Simulation summary

| crystal | case | theory | remark | stable defect charge at EF = EV of 1L-MoS2 [e] | most stable charge state for EF at the CBM of single-layer MoS2 [e] |
|---|---|---|---|---|---|
| V_S carrying 2 extra H atoms near the amorphous SiO2/single-layer MoS2 interface | 1.5 Å into the monolayer MoS2 from interface 1 | TASK | one site in one model; shallow levels aren't counted | 2 | -1 |